Simulation summary

DFT (PBEsol) predicts that orthorhombic GeNiPd [Pmn2₁] has a theoretical band-gap energy of 0.00 eV.
DFT-LDA predicts that the hexagonal C₂NbSi(101̄0) surface [P6₃mc] (5.5 Å thick) has an electron work function of 4.18 eV.
HSEsol predicts that Fe substituting for Sn in SnSeO4 [Pnma] (1 in 4) has a theoretical HOMO-LUMO energy gap ΔEHL of 2.814 eV, a net magnetic moment of the simulation cell (spin only) of 4 Bohr magnetons and a maximum spin magnetic moment on a single atom of 3.295 Bohr magnetons.
DFT (PBE) gives the monoclinic Al₂GaInP₄(010) surface [Cm] (6.0 Å thick) a theoretical band-gap energy of 0.59 eV.